Task: estimate the r²SCAN+rVV10 result for Y$_{2}$Te$_{2}$S in Ibam.
Answer: average volume per atom 29 Å³/atom